First-principles data

| Formula | Case | Theory | Remark | Result |
|---|---|---|---|---|
| amorphous In-Ga-Zn oxide (In:Ga:Zn = 1:4:1) | O atom (bonded to 3 Ga; 2.84 Å from the defect) at an O vacancy holding one H (charge +1; as H on metal; the missing O was bonded to 3 Ga; nearest metals Ga at 1.8 Å, Ga at 2.0 Å, Ga at 2.1 Å, Ga at 2.8 Å and Ga at 3.4 Å) | LAK on r²SCAN geometries | such values missed their lab check; a learned potential made the glass | quadrupole coupling C_Q of ¹⁷O 5.45 MHz |
| cluster of 4 Au atoms on Cu(100) | lowest-energy structure found, unreacted with the surface | r²SCAN+rVV10 | this method missed its lab check; a larger cell may hold a lower, longer shape | binding energy per atom against isolated adatoms (positive if bound) 0.11 eV; energy to detach one atom as an isolated adatom 0.07 eV; energy per atom relative to the bulk metal -0.07 eV; binding energy per atom against free atoms (positive if bound) 3.89 eV; energy to split into adsorbed clusters of 2 and 2 atoms 0.15 eV |